Task: estimate the PBE+D3(BJ) result for a Sn dopant on an In site in indium monoantimonide (InSb) (1-in-16 replacement) (remark: doubtful: it includes the strain energy of another functional's geometry).
Answer: substitution energy E_sub 0.3 eV

Q: What does PBEsol give for a Sn dopant on a Zn site (site 2 of 2) in MgO5Zn4 (space group I4/mmm) (1-in-20 replacement)?
A: The substitution energy E_sub is 2.1 eV.